Simulation summary

r²SCAN+rVV10 predicts that the (1 1 1) MgLa3N surface in Pm-3m has a γ_surf of 1.05 J/m².
r²SCAN gives the (1 0 0) Mn4Sc4Si7 surface in I4/mmm a γ_surf of 1.74 J/m².
r²SCAN gives the (1 0 1) RuCs2O4 surface in Pnma a γ_surf of 0.23 J/m².
r²SCAN predicts that the (3 1 0) La3As4 surface in I-43d has a γ_surf of 0.43 J/m².
r²SCAN predicts that the (0 2 1) 6H-perovskite Ru2BiBa3O9 surface (remark: may be polar) has a γ_surf of 0.81 J/m².
r²SCAN predicts that the (113) surface of Mg7MnTa16O48 in Fmmm has a γ_surf of 1.54 J/m².
r²SCAN gives the (1 0 0) Al24Ti7Sc surface in P4/mmm a γ_surf of 1.83 J/m².
r²SCAN+rVV10 gives the (010) surface of Sn5O6 in P21/c (remark: perhaps lowered by a distortion) a γ_surf of 0.45 J/m².